1. RbSc<sub>5</sub>Te<sub>7</sub>Se in Cm: HSE06 (remark: doubtful: it includes the strain energy of another functional's geometry) enthalpy of mixing ΔH<sub>mix</sub> from the C2/m end members RbSc<sub>5</sub>Te<sub>8</sub> and RbSc<sub>5</sub>Se<sub>8</sub> -3.604 meV atom⁻¹